Compound, Case, Method, Result
transition state for the gas-phase ligand-exchange reaction GaH2F + SiH4 → GaH3 + SiH3F, along the singlet reaction coordinate, ωB97X-D3(BJ), breaking Ga–F bond length 1.97 Å; bond order (Mayer) of the Ga–F bond undergoing cleavage 0.43; breaking Si–H bond length 1.72 Å; bond order (Mayer) of the Si–H bond undergoing cleavage 0.48; length of the forming Ga–H bond 1.70 Å; Mayer bond order (MBO) of the Ga–H bond being formed 0.47
transition state of the gas-phase ligand exchange GaF3 + Si(CH3)3(N(CH3)2) → Ga(N(CH3)2)F2 + SiF(CH3)3, along the singlet reaction coordinate, ωB97X-D3(BJ), breaking Ga–F bond length 1.93 Å; bond order (Mayer) of the Ga–F bond undergoing cleavage 0.48; breaking Si–N bond length 2.22 Å; bond order (Mayer) of the Si–N bond undergoing cleavage 0.47; length of the forming Ga–N bond 1.90 Å; Mayer bond order (MBO) of the Ga–N bond being formed 0.80